Computed values

Formula  Symmetry  Method  Lowest optical phonon at the zone centre (negative if imaginary) [cm⁻¹]
Hf6C5N  P-3m1  SevenNet-0 (machine-learned potential)  59.90
TiMo  Cmmm, orthorhombic  DFT (PBE)  164.3